{"compound": "Cu2Al3", "space_group": "P-3m1", "system": "interstitial C", "method": "LAK + defect scattering theory", "remark": "not checked against measurements", "isotropic average of the dilute-limit defect resistivity per at.% [μΩ cm per at.%]": 30.3}
{"compound": "Co at the Σ11 (113)[11̄0] symmetric tilt grain boundary of fcc Ir", "system": "area per solute atom of 0.86 nm²", "method": "RPBE", "remark": "the same calculation in r2SCAN missed its lab check", "minimum segregation energy over all sites, relative to a substitutional site in bulk Ir (negative if bound) [eV]": -0.11}
{"compound": "surface step NH₃* + O* → NH₂* + OH* on the Co/Si-terminated (110) face of CoSi₂", "method": "rev-vdW-DF2", "remark": "not checked against measurements", "reaction energy at infinite separation of the adsorbed species [eV]": 0.28}
{"compound": "the reaction CCHCCHCHO* + O* → CCHCCHCO* + OH* on Ru(0001)", "method": "r2SCAN+rVV10//rev-vdW-DF2", "remark": "the same calculation in rev-vdW-DF2 missed its lab check", "transition-state energy relative to the separately adsorbed reactants [eV]": 1.64}
{"compound": "transfer of one oxygen atom from HCOOH* to the surface, leaving CHOH*, on Mo(110) initially covered with 2.3 Cp rings/nm²", "system": "supercell area of 1.75 nm²", "method": "r2SCAN+rVV10//rev-vdW-DF2", "remark": "the same calculation in rev-vdW-DF2 missed its lab check on clean surfaces' barriers; the barrier may be too high, as the path starts above the reactants' lowest state", "intrinsic activation energy of the surface step, from the adsorbed reactant [eV]": 0.50, "reverse activation barrier from the separately adsorbed products [eV]": 1.87}
{"compound": "monoclinic IGZO", "space_group": "P2/m", "system": "complex of a substitutional N impurity at the O site and a substitutional Al impurity at the Ga site, Ga and Zn ordered in rows, charge +2, spin 1/2, on the O site with 2 Ga and 2 Zn at a mean 1.99 Å, about Cs symmetry, nucleus: O with 2 Ga at 1.86 to 1.93 Å and 1 Zn at 2.06 Å, 3.09 Å from the atom with the most spin, mean of 2 alike", "method": "HSE06 hybrid DFT", "isotropic hyperfine parameter a for ¹⁷O [MHz]": -4.08, "electron–nuclear dipolar coupling constant T for ¹⁷O (A∥ = A_iso + 2T) [MHz]": -1.94, "e²qQ/h for ¹⁷O [MHz]": 4.02, "η_EFG": 0.81, "net spin within the atom's Voronoi cell [electrons]": 0.010, "Ns↑ − Ns↓ in the atom's PAW sphere [electrons]": 0.001}
{"compound": "cubic cobalt monosilicide", "space_group": "P2₁3", "system": "freestanding 0.44-nm-thick (100)-oriented thin film, 8-atomic-layer slab, Co/Si termination on both sides, each cut 1.32 Å above the adjacent Co/Si layer", "method": "PBEsol on rescaled r2SCAN geometries", "remark": "this method missed its lab check on elements' work functions", "WF [eV]": 4.82}
{"compound": "CHCHCCH adsorbed at the (011) face of IrSi with Si termination (axis convention b < a < c)", "method": "rev-vdW-DF2", "shortest C–Si bond length between adsorbate and surface [Å]": 1.86, "shortest C–Ir bond length between adsorbate and surface [Å]": 2.08, "longest C-H bond length in the adsorbate [Å]": 1.10, "maximum C–C bond distance in the adsorbate [Å]": 1.46}
{"compound": "hydroxylated monoclinic ZrO2(-111), with 4.5 bridging OH per nm²", "system": "reaction O-H* + Hf(NMe2)4 → O-Hf(NMe2)3* + HNMe2 (Hf(NMe2)4 = tetrakis(dimethylamido)hafnium), 1.33 nm² cell", "method": "optB88-vdW//r2SCAN+rVV10", "remark": "r2SCAN+rVV10 missed its lab check on barriers", "ETS relative to the separated reactants [eV]": -2.22}
{"compound": "planar-constrained hexagonal h-Al₀.₈₃Sc₀.₁₇N with 8.33% of the cations replaced by La", "system": "σ = 0, single SQS configuration, Al₃₆Sc₈La₄N₄₈", "method": "r2SCAN meta-GGA", "remark": "not checked against measurements", "energy referenced to the wurtzite polymorph [meV per formula unit]": 218.1}
{"compound": "the intermediate in the aqueous cleavage of the In-O bond of In(OH)2(H2O)-OIn(OH)2(H2O) (a cluster model of In2O3) by two HF", "system": "3 further explicit waters, etchant at 1 mol/L, its parts already together, a path on which the metal first binds the new group; at this point: with the bond whole and a new group other than water on the metal", "method": "ωB97M-V/SMD//B3LYP-D4", "Wiberg bond index of the In–O bond to the leaving group": 0.32, "IAO charge on the central In atom [e]": 1.61, "charge of the departing O atom in the intrinsic atomic orbital basis [e]": -0.87, "Wiberg index of the In–F bond just formed": 0.45}
{"compound": "cubic titanium nitride", "space_group": "Fm3̄m", "system": "one He atom captured by the N monovacancy, He neighbors: 3 Ti + 3 N, incl. vacancy formation energy, μ(He) from He(g), μ(N) from elemental N", "method": "RPBE on rescaled r2SCAN geometries", "remark": "not checked against measurements", "solution energy without ZPE correction [eV]": 5.65, "ΔE_sol (with r2SCAN ZPE correction) [eV]": 5.74}
{"compound": "GaN (wurtzite), Sc content 33.3% of cation sites", "system": "(0001)-oriented film at -1% biaxial strain, single Ga₃₂Sc₁₆N₄₈ special quasirandom structure", "method": "r2SCAN meta-GGA", "remark": "not checked against measurements", "open-circuit longitudinal sound velocity along the c axis [km s⁻¹]": 7.32}
{"compound": "amorphous Si₃N₄ film surface with NH₂ and NH site densities of 4.3 and 4.3 nm⁻², respectively", "system": "reaction N-[C2H6ClSi]* + MoO2Cl2 → N-MoOCl2(O[C2H6ClSi])* at a full inhibitor layer of dichlorodimethylsilane (bound by SiMe2Cl2 + H* → SiC2H6Cl* + HCl; 2.6 per nm²), surface cell area 1.16 nm²", "method": "HSE06-D3(BJ)//r2SCAN+rVV10", "remark": "not checked against measurements; an unconfirmed saddle; its edge-sharing tetrahedra may be unusually reactive; one patch of a glass that a learned potential made; the slab has a lower form", "ETS relative to the separated reactants [eV]": 1.52, "activation barrier from the adsorbed state [eV]": 2.50}
{"compound": "reaction Sc(acac)* → Sc(CH3C(O)CHC(CH2)O)* + H* on Sc/Si-terminated ScSi(010) (axes c < a < b)", "system": "acac: acetylacetonate", "method": "r2SCAN+rVV10//rev-vdW-DF2", "remark": "the same calculation in rev-vdW-DF2 missed its lab check; the program warned about an electronic state; the barrier may be too low, as DFT didn't follow the whole path", "intrinsic activation energy of the surface step, from the adsorbed reactant [eV]": 0.91}
{"compound": "reaction TaH₃(g) + e⁻ → TaH₂⁻(g) + H(g)", "method": "r2SCAN-D4//ωB97X-D3(BJ)", "remark": "not checked against measurements; a ground state's spin is unsure", "thermochemical threshold at 0 K [eV]": 2.34}
{"compound": "the gas-phase dissociation Al(OAc)3⁺ (rearranged) → Al(OAc)2⁺ + OAc", "method": "ωB97M-V//ωB97X-D3(BJ)", "remark": "not checked against measurements", "fragmentation energy at 0 K [eV]": 1.83}
{"compound": "clean (110) surface of tungsten", "system": "reaction Et2S2 → C2H5S* + C2H5S* (Et2S2 = diethyl disulfide), surface cell area 1.13 nm²", "method": "RPBE//r2SCAN+rVV10", "remark": "not checked against measurements", "ΔE, separated reactants → adsorbed products, annealed surface [eV]": -3.46}
{"compound": "second transition state for cleavage of the Si–O bond in the SiO₂ cluster model Si(OSiH₃)F₂-OSiH₃ by H₂F₃⁻ in water", "system": "3 further explicit waters, etchant at 1 mol/L, associative path; at this point: Si-F forms and 2 H transfers", "method": "ωB97M-V/SMD//B3LYP-D4", "Wiberg bond index of the Si–O bond to the leaving group": 0.57, "IAO charge on the central Si atom [e]": 1.96, "charge of the departing O atom in the intrinsic atomic orbital basis [e]": -1.00, "Wiberg index for the partially formed Si-F bond": 0.18}
{"compound": "bare TiSi₂ (C54) (001)", "system": "reaction HfCp(NMe2)3 → Hf(C5H5)(NMe2)2* + NMe2* (HfCp(NMe2)3 = (cyclopentadienyl)tris(dimethylamido)hafnium), surface cell area 1.57 nm²", "method": "r2SCAN+rVV10", "remark": "other bonds change too; the slab has a lower form", "Hf–N separation at the saddle point for the bond that breaks [Å]": 3.75, "lower bound on ν_imag of the transition state [cm-1]": 164, "ZPE correction to ETS (reference: separated reactants) [eV]": 0.07}
{"compound": "gas-phase dissociation WO(NMe2)2 → W(NMe2)2 + O", "method": "PBE0-D3(BJ)//ωB97X-D3(BJ)", "remark": "not checked against measurements; a ground state's spin is unsure", "ΔE_diss(0 K) [eV]": 7.83}
{"compound": "interstitial O in amorphous Ga-Zn oxide (Ga:Zn = 1:1)", "system": "at a site where it rests at charge 0 as a peroxide ion, with O bonded to Zn at 2.10 Å, Ga at 2.25 Å, Ga at 2.27 Å, Zn at 2.34 Å, and O bonded to Zn at 1.98 Å, Zn at 2.06 Å, Zn at 2.06 Å", "method": "HSE06 hybrid DFT", "remark": "a learned potential made the glass; not checked against measurements, and a related check on crystals missed; one site in one model", "E(0/2−) - E_VBM [eV]": 1.46}
{"compound": "gas-phase electron-impact dissociative ionization e + SiCl(NH₂)₂ → Si(NH₂)₂⁺ + Cl + 2e", "method": "CCSD(T)//ωB97X-D3(BJ)", "remark": "not checked against measurements", "thermochemical threshold at 0 K [eV]": 10.96}
{"compound": "3-layer stack of WSi2N4 in AbBcBbA BcCaCcB CaAbAaC stacking", "system": "stacking listed bottom to top, anions in uppercase", "method": "rev-vdW-DF2", "remark": "not checked against measurements", "lattice constant (fixed at the monolayer value) [Å]": 2.909, "interlayer binding energy per van der Waals gap [meV/Å²]": 23.54, "Δφ (electrostatic potential in vacuum, above minus below) [mV]": 279.6, "2D electric polarization along the upward surface normal [pC/m]": 2.476}